Simulation summary

Formula & System & Functional & Remark & Result \\
\hline
a-SiCN:H with 39 at.% H (modeled as Si36N22C28H54) & reaction Si-N + H2 → Si-H + H-N of one molecule with one Si-N bond, at one 1.75 Å bond picked for a low transition state, with the attacked Si bonded to 2 N and 2 C, and the leaving N to 1 H and 2 Si at angles of 108° and 115° to the bond, at the transition state & r2SCAN+rVV10 & the glass is a bond-switching model; the highest of 2 saddles; the attacked bond doesn't fully break & Bader charge on the attacked Si atom 2.86 e; net Bader charge on the departing N -1.84 e; net atomic charge of the molecule's attacking H from Bader analysis -0.57 e; Bader charge on the transferred H atom 0.40 e \\
porous OSG (SiCOH) network of composition Si27C18O45H54 with three Si atoms for every two methyl groups & reaction Si-O + HBr → Si-Br + H-O of one molecule with one Si-O bond, in the final state after cleaving one typical 1.62 Å bond of a 141° Si–O–Si bridge, attacked Si center with 3 O and 1 C ligands, leaving O linked to 2 Si & r2SCAN+rVV10 & the glass is a bond-switching model & Bader charge on the attacked Si atom 3.01 e; net Bader charge on the departing O -1.48 e; Bader charge on the Br atom of the molecule -0.70 e; Bader charge on the transferred H atom 0.66 e \\
hydrogenated amorphous silicon carbide (SiC:H) with 42% H (modelled as Si40C44H60) & reaction Si-C + HF → Si-F + H-C of one molecule with one Si-C bond, at one 1.89 Å bond picked as typical, with the attacked Si bonded to 4 C, and the leaving C to 2 H and 2 Si at angles of 105°, 107° and 115° to the bond, at the transition state & r2SCAN+rVV10 & the glass is a bond-switching model; the highest of 2 saddles; a higher saddle may lie on the way & Bader charge on the attacked Si atom 2.64 e; net Bader charge on the departing C -0.76 e; Bader charge on the F atom of the molecule -0.83 e; Bader charge on the transferred H atom 0.09 e \\
H-containing amorphous SiOCN (11 at.% H, simulated as Si40O40N18C10H14) & reaction Si-C + HF → Si-F + H-C of one molecule with one Si-C bond, before the molecule arrives at one representative 1.84 Å Si–C bond, attacked Si coordinated by 1 O and 3 C, leaving C by 2 H and 2 Si at 105°, 109° and 114° to that bond & r2SCAN+rVV10 & the glass is a bond-switching model & Bader charge on the attacked Si atom 2.88 e; net Bader charge on the departing C -1.48 e \\